Calculations on CaAsP (C2) with DFT-r2SCAN yield a valence-band separation Ev1 − Ev2 of 0.99 eV.